Calculated properties

crystal & symmetry & method & calculated density [g/cm3] & energy relative to the most stable decomposition products [meV per atom] & E_coh per atom [eV/atom] & N(E_F) [per eV per atom] \\
\hline
LaGaO2 & P4/nmm & r2SCAN meta-GGA & 5.82 & 212 & 5.69 & 0.10 \\